DFT results

With transition-state theory on optB88-vdW//r²SCAN+rVV10, we obtain for the reaction [CH3O3S]* + Hf(NMe2)4 → NMe2* + [CH3O3S]Hf(NMe2)3 (Hf(NMe2)4 = tetrakis(dimethylamido)hafnium) at a full inhibitor layer of methanesulfonic acid (bound by MeSO3H + OH* → CH3SO3* + H2O; 3.4 per nm²) on amorphous SiO2 with 4.1 OH/nm² (supercell area 1.45 nm², p_gas = 10 Pa) (remark: not checked against measurements; an unconfirmed saddle; one patch of a glass that a learned potential made; the slab has a lower form; with estimated vibrations) an Arrhenius activation energy referenced to the adsorbed state at 250 °C of 0.81 eV, a log10 k_fwd (k_fwd in s⁻¹, adsorbed reactant) at 250 °C of 5.3, a common logarithm of the rate coefficient for the reverse process (per second) at 250 °C of -1.3 and a log10 of the reactive sticking coefficient at 250 °C of -7.2.